* thermal ALD of Ru on Ru(0001) from RuCl4, then H2, doses: 10 Pa for 2 s then 100 Pa for 10 s, with 5 s purges: a mean-field microkinetic model on r2SCAN+rVV10//rev-vdW-DF2 (worse than guessing on published processes) (remark: this model missed its lab check; the precursor may be bound too weakly, as this method favours another spin; no growth of Ru; that may be false, as this functional puts deposition too far uphill) net growth per cycle (GPC) of Ru at 100 °C 0.00 atoms/nm²